Simulation summary

PET-OMat-S (machine-learned potential) run on ScFe4As2 (P42/mnm, No. 136) finished: elastic constant C44 = 87.46 GPa, Poisson's ratio (Hill) = 0.241, longitudinal sound speed in the polycrystalline material = 5.202 km/s, transverse acoustic velocity vT in polycrystalline form = 3.040 km/s, θD from elastic constants = 423.5 K
PET-MAD-S 1.6 (machine-learned potential) run on Ti3VC2P2 (P3m1) finished: elastic constant C44 = 182.4 GPa, Poisson's ratio (Hill) = 0.208, longitudinal sound speed in the polycrystalline material = 8.764 km/s, transverse acoustic velocity vT in polycrystalline form = 5.321 km/s, θD from elastic constants = 762.0 K
PET-MAD-S 1.6 (machine-learned potential) run on Al3AsSb2 (P63mc) finished: elastic constant C44 = 25.58 GPa, Poisson's ratio (Hill) = 0.270, Vickers hardness (empirical model) = 4.622 GPa, longitudinal sound speed in the polycrystalline material = 4.895 km/s, transverse acoustic velocity vT in polycrystalline form = 2.750 km/s, θD from elastic constants = 302.5 K
DFT-HSE06 run on K3Ag3As2 (R-3m, No. 166) finished: elastic constant C44 = 11.65 GPa, Poisson's ratio (Hill) = 0.310, longitudinal sound speed in the polycrystalline material = 2.950 km/s, transverse acoustic velocity vT in polycrystalline form = 1.548 km/s, θD from elastic constants = 168.7 K
SevenNet-l3i5+D3(BJ) (machine-learned potential) run on Sb2ScAlO6 (R3m, No. 160) finished: elastic constant C44 = 23.85 GPa, maximum phonon frequency at Γ (simulation cell) = 752.5 cm-1, alloy formation enthalpy from the R3m parent compounds SbAlO3 and SbScO3 = 7.670 meV atom⁻¹, Poisson's ratio (Hill) = 0.316, longitudinal sound speed in the polycrystalline material = 5.275 km/s, transverse acoustic velocity vT in polycrystalline form = 2.736 km/s
PET-OMat-S (machine-learned potential) run on MgPt4Zn2Ge (P4/mmm, No. 123) finished: elastic constant C44 = 50.35 GPa, Poisson's ratio (Hill) = 0.348
PET-OMat-S (machine-learned potential) run on NiHfAs2 (P4/nmm, No. 129) finished: elastic constant C44 = 63.66 GPa, Poisson's ratio (Hill) = 0.351, longitudinal sound speed in the polycrystalline material = 4.345 km/s, transverse acoustic velocity vT in polycrystalline form = 2.080 km/s, θD from elastic constants = 274.9 K
DFT-HSE06 run on ordered HfSi0.5Ge0.5O4 (I-4m2, No. 119) finished: elastic constant C44 = 105.2 GPa, Poisson's ratio (Hill) = 0.301, longitudinal sound speed in the polycrystalline material = 7.162 km/s, transverse acoustic velocity vT in polycrystalline form = 3.818 km/s, θD from elastic constants = 569.9 K
DFT-PBEsol run on KAgSe (P4/nmm, No. 129) finished: elastic constant C44 = 12.70 GPa, Poisson's ratio (Hill) = 0.290, longitudinal sound speed in the polycrystalline material = 3.187 km/s, transverse acoustic velocity vT in polycrystalline form = 1.734 km/s, θD from elastic constants = 196.6 K
PET-OMat-S (machine-learned potential) run on NbIr2 (I41/amd, No. 141) finished: elastic constant C44 = 145.8 GPa, Poisson's ratio (Hill) = 0.283, longitudinal sound speed in the polycrystalline material = 5.254 km/s, transverse acoustic velocity vT in polycrystalline form = 2.889 km/s, θD from elastic constants = 384.1 K
DFT-PBEsol run on Mg4RhNi (P4/mmm, No. 123) finished: elastic constant C44 = 60.82 GPa, Poisson's ratio (Hill) = 0.230, longitudinal sound speed in the polycrystalline material = 5.344 km/s, transverse acoustic velocity vT in polycrystalline form = 3.164 km/s, θD from elastic constants = 409.0 K
PET-OMat-S (machine-learned potential) run on CuGaAl (P4/nmm, No. 129) finished: elastic constant C44 = 35.11 GPa, Poisson's ratio (Hill) = 0.334, longitudinal sound speed in the polycrystalline material = 4.817 km/s, transverse acoustic velocity vT in polycrystalline form = 2.407 km/s, θD from elastic constants = 317.6 K
MACE-MPA-0+D3(BJ) (machine-learned potential) run on TiPtO4 (I41md) finished: elastic constant C44 = 80.88 GPa, Poisson's ratio (Hill) = 0.375, longitudinal sound speed in the polycrystalline material = 6.213 km/s, transverse acoustic velocity vT in polycrystalline form = 2.781 km/s, θD from elastic constants = 421.9 K
EAM (force field) run on TaW8 (I4/mmm, No. 139) finished: elastic constant C44 = 150.7 GPa, Poisson's ratio (Hill) = 0.288, longitudinal sound speed in the polycrystalline material = 5.060 km/s, transverse acoustic velocity vT in polycrystalline form = 2.763 km/s, θD from elastic constants = 363.8 K
PET-OMat-S (machine-learned potential) run on Co3Pd3Ni (R3m, No. 160) finished: elastic constant C44 = 61.08 GPa, Poisson's ratio (Hill) = 0.324, longitudinal sound speed in the polycrystalline material = 5.260 km/s, transverse acoustic velocity vT in polycrystalline form = 2.682 km/s, θD from elastic constants = 380.8 K
BEEF-vdW run on Ag2RuBr6 (R-3, No. 148) finished: elastic constant C44 = 3.53 GPa, largest local spin magnetic moment μ_spin = 1.218 Bohr magnetons, Poisson's ratio (Hill) = 0.318
MACE-MPA-0 (machine-learned potential) run on Li3PS4 (I-42m, No. 121) finished: elastic constant C44 = 19.89 GPa, Poisson's ratio (Hill) = 0.302, longitudinal sound speed in the polycrystalline material = 5.114 km/s, transverse acoustic velocity vT in polycrystalline form = 2.724 km/s, θD from elastic constants = 335.3 K
MACE-MPA-0 (machine-learned potential) run on MgLa3Y2 (P4/mmm, No. 123) finished: elastic constant C44 = 30.33 GPa, Poisson's ratio (Hill) = 0.276, longitudinal sound speed in the polycrystalline material = 3.278 km/s, transverse acoustic velocity vT in polycrystalline form = 1.824 km/s, θD from elastic constants = 186.9 K
PET-OMat-S (machine-learned potential) run on FePt2Ni2 (R3m) finished: elastic constant C44 = 71.87 GPa, Poisson's ratio (Hill) = 0.314, longitudinal sound speed in the polycrystalline material = 4.738 km/s, transverse acoustic velocity vT in polycrystalline form = 2.469 km/s, θD from elastic constants = 347.9 K
HSE03 run on CsCuF3 (I4/mcm, No. 140) finished: elastic constant C44 = 19.24 GPa, Poisson's ratio (Hill) = 0.254, longitudinal sound speed in the polycrystalline material = 3.242 km/s, transverse acoustic velocity vT in polycrystalline form = 1.862 km/s, θD from elastic constants = 237.5 K
PET-MAD-S 1.6 (machine-learned potential) run on MoIr2Rh4Ga (P4/mmm, No. 123) finished: elastic constant C44 = 178.7 GPa, maximum phonon frequency at Γ (simulation cell) = 248.5 cm-1, alloy formation enthalpy from the P4/mmm parent compounds MoRh6Ga and MoIr6Ga = 7.265 meV atom⁻¹, Poisson's ratio (Hill) = 0.283, longitudinal sound speed in the polycrystalline material = 5.436 km/s, transverse acoustic velocity vT in polycrystalline form = 2.989 km/s
PET-OMAD-S (machine-learned potential) run on YScPd2Ga2 (P-3m1, No. 164) finished: elastic constant C44 = 26.03 GPa, Poisson's ratio (Hill) = 0.345, longitudinal sound speed in the polycrystalline material = 4.392 km/s, transverse acoustic velocity vT in polycrystalline form = 2.134 km/s, θD from elastic constants = 271.7 K
SevenNet-0 (machine-learned potential) run on MgLu2Ni9 (R3m, No. 160) finished: elastic constant C44 = 47.37 GPa, maximum phonon frequency at Γ (simulation cell) = 322.9 cm-1, Poisson's ratio (Hill) = 0.336, longitudinal sound speed in the polycrystalline material = 4.799 km/s, transverse acoustic velocity vT in polycrystalline form = 2.386 km/s, θD from elastic constants = 335.1 K
MACE-MPA-0 (machine-learned potential) run on Sc2IrPt (P4/mmm, No. 123) finished: elastic constant C44 = 71.58 GPa, Poisson's ratio (Hill) = 0.358, longitudinal sound speed in the polycrystalline material = 4.343 km/s, transverse acoustic velocity vT in polycrystalline form = 2.042 km/s, θD from elastic constants = 264.5 K